Computed values

Task: estimate the PBE result for Se replacing Te (SeTe) (site 1 of 3) in WMoSTe3 [P3m1] (1-in-12 replacement) (remark: doubtful: it includes the strain energy of another functional's geometry).
Answer: ΔE_sub -0.75 eV

Q: What does PBEsol give for Nb4C3N2 [C2/m]?
A: The theoretical density is 6.931 g/cm³, the mean nearest-neighbor separation is 2.128 Å, the lattice parameter a is 9.818 Å, the length of lattice vector b is 4.315 Å, the c is 6.942 Å and the β (conventional cell) is 134.8 °.

Task: estimate the r2SCAN result for Ta3B4(010) surface [Immm] (slab thickness = 8.2 Å).
Answer: near-Fermi-level density of states (DOS, window half-width ≈ 0.2 eV) 0.433 states/eV per atom

Q: What does PBE give for Ni2In3(0001) surface [P-3m1] (slab thickness = 21.5 Å)?
A: The mean nearest-neighbor separation is 2.661 Å, the film thickness measured between the outermost atomic centers is 19.87 Å and the minimum interatomic distance is 2.636 Å.